First-principles data

When K2LiAlF6 (potassium lithium aluminum fluoride) (space group P6_3mc) is calculated with GGA-PBE, the computed E_gap is 7.2 eV.

We ran HSE on CsBiP2S6 (space group P2_1) and found that its computed E_gap is 3.2 eV.

We ran GW (G0W0 from r2SCAN) on ZnBe3ReN5 (zinc beryllium rhenium nitride) (space group P2_1) and found that its computed E_gap is 3.0 eV.

We ran r2SCAN+rVV10 on Sn2P2S6 (space group P-31c) and found that its computed E_gap is 1.0 eV.